- in-layer sulfur interstitial in freestanding single-layer 2H-WS2 biaxially stretched by 4%: HSE06 (remark: a charge is only barely stable) stable defect charge q (EF = midgap) 0.00 e, q_max (stable charge states) 1 e, q_min (stable charge states) 0.00 e